Simulation summary

[HSE06 hybrid DFT] Ti3Ru (Immm), +1% biaxial strain in the (001) plane: theoretical electronic band gap = 0.00 eV
[HSE06 hybrid DFT] ZnScLa2 (P4mm) (remark: doubtful: it relaxed to a cell whose proportions differ from the given one's by over 8%): theoretical electronic band gap = 0.00 eV
[M06-SX] ZrTaNb2N4 (P4mm): theoretical electronic band gap = 0.00 eV
[HISS+SOC] Al3GaN3As (P3m1), in the GaAl3N3Sb lattice: theoretical electronic band gap = 0.00 eV
[sX-LDA] Ga2In2P3Sb (Cmm2): theoretical electronic band gap = 0.40 eV
[TM] LaNiRuSi2 (I-4m2), on the lattice of LaNiRuGe2: theoretical electronic band gap = 0.00 eV
[HSE06 hybrid DFT] AgAlSnS4 (I-4): theoretical electronic band gap = 2.75 eV
[DFT-LDA] BiGeSbSe4 (R3m): theoretical electronic band gap = 0.24 eV
[HSE06 hybrid DFT] BaPt2Ni (R-3m), on the lattice of BaIr2Ni: theoretical electronic band gap = 0.00 eV
[DFT-LDA] NiPt3Al8 (Pm-3m): theoretical electronic band gap = 0.00 eV
[r²SCAN+rVV10] PbSnSi2O8 (P2/m): theoretical electronic band gap = 1.41 eV
[HSE06 hybrid DFT] B5Bi2As2Sb (R3m), +2% equibiaxial strain in (0001), other strain components zero: theoretical electronic band gap = 0.82 eV
[PBEsol+D3] MgIn2SnO6 (R3): theoretical electronic band gap = 1.84 eV
[HSE06 hybrid DFT] Al3Ni2Ru (P4/mmm): theoretical electronic band gap = 0.00 eV
[vdW-DF2] AlZnLa (Ima2): theoretical electronic band gap = 0.00 eV
[HSE06 hybrid DFT] hexagonal CrSi2, +4.5% axial strain in the [11-20] direction: theoretical electronic band gap = 1.29 eV [experimental value: unstrained CrSi2 (P6222): band gap = 0.36 eV (single crystal, indirect, optical)]
[DFT (PBEsol)] LiZrPtIn (F-43m), +2% biaxial strain in the (001) plane: theoretical electronic band gap = 1.10 eV
[HSE06 hybrid DFT] ZnLiNaTe2 (P3m1): theoretical electronic band gap = 1.79 eV
[r²SCANh] 2H-Si0.5Ge0.5: theoretical electronic band gap = 1.09 eV [experimental value: Si0.5Ge0.5 (alloy, amorphous): optical gap = 1.43 eV (film, hydrogenated a-Si,Ge:H, about 50 at.% Ge, magnetron sputtered, Tauc plot)]
[DFT (PBEsol)] ordered CaAs0.5P3.5 (P1): theoretical electronic band gap = 0.23 eV
[DFT (PBEsol)] Sn3Bi2As6 (R3m): theoretical electronic band gap = 0.00 eV
[HSE06 hybrid DFT] Ta2GeC (P63/mmc): theoretical electronic band gap = 0.00 eV
[HISS+SOC] TiPSe (Immm): theoretical electronic band gap = 0.00 eV
[PBEsol+SOC] FeMn4 (I4/m) (remark: not the ground state; doubtful): theoretical electronic band gap = 0.00 eV